Computed values

Calculations on the (001) face of tetragonal CaMg₄Ag₂ (No. 136) (11.3 Å thick layer) with hybrid DFT (HSE06) yield a WF of 3.69 eV.

Calculations on a neutral Al-on-Ir antisite in IrCo5Al2 (Amm2) (32-atom cell) with r2SCAN+rVV10 yield a DOS near E_F (about ±0.4 eV) of 0.845 states/eV per atom, a spin polarisation near the Fermi level of -63.63 %, a net spin magnetic moment per cell of 31.38 μB and a highest spin magnetic moment among all atomic sites of 1.732 μB.

Calculations on the (010) face of monoclinic RbGeF₂Cl (No. 11) (9.0 Å thick layer) with DFT-PBEsol yield a γ_surf of 0.15 J/m2.

Calculations on the point defect Hf_{Zn} in stannite CZTS (1-in-4 replacement) with DFT (r2SCAN) yield a cell parameter a of 5.500 Å, a c of 10.81 Å, a ⟨d⟩ from the doped site to its 4 NNs of 2.398 Å and a volume change per atom of 3.155 %.

Calculations on tetragonal ordered MgS₀.₅Te₀.₅ (No. 122) with hybrid DFT (HSE06) yield an enthalpy of formation of -1.28 eV per atom.

Calculations on Ca2MgNi2 (Immm) with r2SCAN+rVV10 yield an average volume per atom of 20.6 A^3/atom.

Calculations on the (110) face of orthorhombic Ag₂SbTe₂Se (No. 36) (12.4 Å thick layer) with r2SCAN+rVV10 (remark: doubtful: it includes the strain energy of another functional's geometry) yield a γ_surf of 0.33 J/m2.

With DFT (r2SCAN), we obtain for the point defect P_{Al} in alpha-alumina (No. 167) (1-in-16 replacement) a calculated max. energy gap near E_F of 4.085 eV and a calculated E_LUMO − E_HOMO of 4.085 eV. As measured, undoped Al2O3 (α (sapphire), R-3c) has a band gap of 8.8 eV.

With hybrid DFT (HSE06), we obtain for the (100) face of tetragonal Ga₄GeSb₂Te (No. 121) (12.1 Å thick layer) a calculated energy gap of 0.88 eV.

With hybrid DFT (HSE06), we obtain for the (100) surface of LaRuSn3 (I4mm) (7.1 Å film) a DOS near E_F (about ±0.2 eV) of 0.514 states/eV per atom.

Calculations on the (010) face of orthorhombic Pd₂Cu₃Ga₈ (No. 65) (6.1 Å thick layer) with DFT (r2SCAN) (remark: doubtful) yield a DOS near E_F (about ±0.2 eV) of 0.467 states/eV per atom.

With optB86b-vdW, we obtain for tetragonal Ca₂Pd₃NiAs₄ (No. 115) a DOS near E_F (about ±0.4 eV) of 0.520 states/eV per atom.

With r2SCAN+D3(BJ), we obtain for a sheet of orthorhombic vanadium diselenide (No. 64) (1 layer thick) an ionization potential (IP) of 5.89 eV.

Calculations on neutral vanadium on the Co site in half-Heusler VCoGe (24-atom simulation cell, with respect to the elemental phases) with DFT (LDA) (remark: doubtful: it includes the strain energy of another functional's geometry) yield a ΔE_f of 3.76 eV.

With hybrid DFT (HSE06), we obtain for the (112̄0) face of rhombohedral strontium hexafluorogermanate (No. 166) (3.6 Å thick layer) an electron affinity (EA) of 2.34 eV.

Calculations on hexagonal WRh₃ (No. 194) with OFR2 yield a DOS near E_F (about ±0.4 eV) of 0.715 states/eV per atom.